Computed values

| formula | symmetry | system | theory | remark | result |
|---|---|---|---|---|---|
| Ge2Si3 | Cm | at 3 GPa | GGA-PBE | - | maximum distance from Si to its first-shell neighbors 2.411 Å; volumetric strain -3.504 % |
| ordered Si$_{0.5}$Sn$_{0.5}$ | Pmma | [010] axis strained uniaxially by -1% | LDA | - | maximum distance from Si to its first-shell neighbors 2.566 Å; average lateral strain 0.249 % |
| HgNiLaSi | Cmmm | - | GGA-PBE | - | maximum distance from Si to its first-shell neighbors 2.493 Å |
| Ni$_3$CoSi$_8$ | R-3m | +3.38% shear deformation between [1-100] and [11-20] | GGA-PBE | doubtful: the result may have an error that comes from the set-up or the analysis | maximum distance from Si to its first-shell neighbors 2.705 Å |
| ordered W$_{0.75}$Mo$_{0.25}$Si$_2$ | C2/m | [010] axis strained uniaxially by +0.75% | GGA-PBEsol | - | maximum distance from Si to its first-shell neighbors 2.632 Å; average lateral strain -0.141 % |
| ordered Hf$_{0.25}$Zr$_{0.25}$Ti$_{0.5}$Si$_2$ | Cm | under biaxial strain of +1% in the (001) plane | GGA-PBE | - | maximum distance from Si to its first-shell neighbors 2.810 Å; strain perpendicular to the (001) plane -0.704 % |
| ordered Sn$_{0.25}$Si$_{0.75}$O$_2$ | Cmmm | [100] axis strained uniaxially by +1.2% | GGA-PBEsol | - | maximum distance from Si to its first-shell neighbors 1.907 Å; average lateral strain -0.169 % |
| NbTiSi$_4$ | F222 | under biaxial strain of -1.2% in the (010) plane | GGA-PBE | - | maximum distance from Si to its first-shell neighbors 3.251 Å; strain perpendicular to the (010) plane 0.353 % |